Compound	Case	Method	Remark	Alloy formation energy referenced to the corresponding InGaSSe and InGaSTe sheets [meV/atom]
In3Ga3S3TeSe2	two-dimensional (2D) nanosheet	PET-OMAD-S (machine-learned potential)	doubtful: the cell and its end members may not have kept one structure	-3.071